[HSE06 ΔSCF on r²SCAN+rVV10 geometries] amorphous SiO2 with 4.1 OH per nm², C atom (in a molecule with no bond to the surface; bonded to 3 H and Ga; C-Ga 1.98 Å; one of 2 alike) of intact adsorbed GaMe3, coverage 0.69 per nm² (remark: not checked against measurements; one small patch, and a learned potential made the glass; the surface is metastable, as it has a lower form): C 1s core-electron binding energy shift (ΔCEBE) from C attached to 3 H and one Ga in gaseous Me3Ga = -0.46 eV
[PBEsol ΔSCF on r²SCAN+rVV10 geometries] amorphous HfO2 with a surface OH density of 6.7 nm⁻², C atom (bonded to 3 H and N; one of 6 alike) of intact adsorbed ZrCp(NMe2)3, coverage 0.84 per nm² (remark: not checked against measurements; one small patch, and a learned potential made the glass; a bond of the surface opens): XPS chemical shift of C 1s relative to carbon bonded to 3 H and N in gaseous cyclopentadienyl tris(dimethylamino)zirconium = -0.95 eV